[HSE06 with spin–orbit coupling] Pb2CdO2Cl2 (space group C2/m, monoclinic), hole carriers: S at carrier concentration 1e+18 cm⁻³ and T = 900 K = 736 μV K⁻¹, S at carrier concentration 1e+19 cm⁻³ and T = 900 K = 538 μV K⁻¹, S at carrier concentration 1e+20 cm⁻³ and T = 900 K = 343 μV K⁻¹, S at carrier concentration 1e+21 cm⁻³ and T = 900 K = 161 μV K⁻¹
[HSE06 with spin–orbit coupling] Ca6HfO8 (space group Fm-3m), electrons: S at carrier concentration 1e+18 cm⁻³ and T = 900 K = -697 μV K⁻¹, S at carrier concentration 1e+19 cm⁻³ and T = 900 K = -499 μV K⁻¹, S at carrier concentration 1e+20 cm⁻³ and T = 900 K = -304 μV K⁻¹, S at carrier concentration 1e+21 cm⁻³ and T = 900 K = -130 μV K⁻¹
[HSE06 with spin–orbit coupling] GaSiO3 (space group P-31m, trigonal), hole carriers: S at carrier concentration 1e+18 cm⁻³ and T = 900 K = 651 μV K⁻¹, S at carrier concentration 1e+19 cm⁻³ and T = 900 K = 454 μV K⁻¹, S at carrier concentration 1e+20 cm⁻³ and T = 900 K = 267 μV K⁻¹, S at carrier concentration 1e+21 cm⁻³ and T = 900 K = 134 μV K⁻¹
[HSE06 with spin–orbit coupling] barium zirconium titanium oxide (Ba4Zr3TiO12) (space group P4/mmm, tetragonal), hole carriers: S at carrier concentration 1e+18 cm⁻³ and T = 900 K = 847 μV K⁻¹, S at carrier concentration 1e+19 cm⁻³ and T = 900 K = 649 μV K⁻¹, S at carrier concentration 1e+20 cm⁻³ and T = 900 K = 450 μV K⁻¹, S at carrier concentration 1e+21 cm⁻³ and T = 900 K = 253 μV K⁻¹